First-principles data

transition-state theory on rev-vdW-DF2//r2SCAN+rVV10 gives the reaction [C5H7O2]* + MoCl5 → Cl* + [C5H7O2]MoCl4* at a full inhibitor layer of acetylacetone (enol) (bound by Hacac + OH* → C5H7O2* + H2O; 3.6 per nm²), less one molecule per cell, on amorphous Al2O3 with 7.2 OH per 100 Å² of surface (10 Pa gas pressure, 1.11 nm² cell) (remark: not checked against measurements; an unconfirmed saddle; one patch of a glass that a learned potential made; the slab has a lower form; with estimated vibrations) a log10 k_fwd (k_fwd in s⁻¹, adsorbed reactant) at 400 °C of -1.7.
transition-state theory on HSE06-D3(BJ)//r2SCAN+rVV10 gives the reaction O-[C4H12NSi]* + CoCp2 → O-Co(C5H5)* + [C4H12NSi]C5H5 (CoCp2 = bis(cyclopentadienyl)cobalt) at a full inhibitor layer of bis(dimethylamino)dimethylsilane (bound by SiMe2(NMe2)2 + H* → SiC4H12N* + C2H7N; 2.1 per nm²), less one molecule per cell, on amorphous SiO2 with 4.1 OH per 100 Å² of surface (10 Pa gas pressure, 1.45 nm² cell) (remark: not checked against measurements; from a constrained structure, not a true saddle; one patch of a glass that a learned potential made; the reference layer relaxed to a lower form; the slab has a lower form; with estimated vibrations) a log10 k_fwd (k_fwd in s⁻¹, adsorbed reactant) at 250 °C of -22.8.
transition-state theory on optB88-vdW//r2SCAN+rVV10 gives the reaction N-H* + MoO2Cl2 → N-MoO2Cl* + HCl at a full inhibitor layer of pivalic acid (bound by tBuCOOH + NH2* → C5H9O2* + NH3; 3.4 per nm²) on amorphous Si3N4 with 4.3 NH2 and 4.3 NH per 100 Å² of surface (10 Pa gas pressure, 1.16 nm² cell) (remark: not checked against measurements; from a constrained structure, not a true saddle; its edge-sharing tetrahedra may be unusually reactive; one patch of a glass that a learned potential made; the slab has a lower form; with estimated vibrations) a log10 k_fwd (k_fwd in s⁻¹, adsorbed reactant) at 400 °C of -13.7.
transition-state theory on rev-vdW-DF2//r2SCAN+rVV10 gives the reaction HfCp(OMe)3 → Hf(C5H5)(OMe)2* + OMe* (HfCp(OMe)3 = (cyclopentadienyl)trimethoxohafnium) at a full inhibitor layer of acetic acid (bound by AcOH → C2H3O2* + ½ H2; 7.4 per nm²) on pristine W(110) (10 Pa gas pressure, 1.48 nm² cell) (remark: not checked against measurements; from a constrained structure, not a true saddle; with estimated vibrations) a log10 k_fwd (k_fwd in s⁻¹, adsorbed reactant) at 250 °C of -61.0.
transition-state theory on optB88-vdW//r2SCAN+rVV10 predicts that the reaction O-[C3H9Si]* + HfCp(NMe2)3 → O-Hf(C5H5)(NMe2)2* + [C3H9Si]NMe2 (HfCp(NMe2)3 = (cyclopentadienyl)tris(dimethylamido)hafnium) at a full inhibitor layer of (dimethylamino)trimethylsilane (bound by SiMe3(NMe2) + H* → SiC3H9* + C2H7N; 2.5 per nm²) on amorphous HfO2 with 6.7 OH per 100 Å² of surface (10 Pa gas pressure, 1.19 nm² cell) (remark: not checked against measurements; a higher saddle may lie on the way; from a constrained structure, not a true saddle; one patch of a glass that a learned potential made; the true top may be higher; with estimated vibrations) has a log10 k_fwd (k_fwd in s⁻¹, adsorbed reactant) at 250 °C of -17.5.
transition-state theory on rev-vdW-DF2//r2SCAN+rVV10 gives the reaction RuO4 → RuO4* (between the inhibitors) at a full inhibitor layer of CF3COOH (bound by CF3COOH → C2O2F3* + ½ H2; 6.3 per nm²), less one molecule per cell, on bare Ru(0001) (1.57 nm² cell, gas at 10 Pa) (remark: not checked against measurements; from a constrained structure, not a true saddle; the inhibitors move aside, over an unknown barrier; the top may be a constrained point on the way into the layer; with estimated vibrations) a log10 k_fwd (k_fwd in s⁻¹, adsorbed reactant) at 250 °C of 1.4.